First-principles data

- Al at the Σ3 (111)[1-10] symmetric tilt grain boundary (coherent twin) in fcc Cu, 1.51 solute atoms per nm²: r2SCAN meta-GGA (remark: this method missed its lab check; the solute's site lies off the boundary plane) lowest segregation energy E_seg,min with respect to the most stable solute site in bulk Cu (negative if bound) 0.00 eV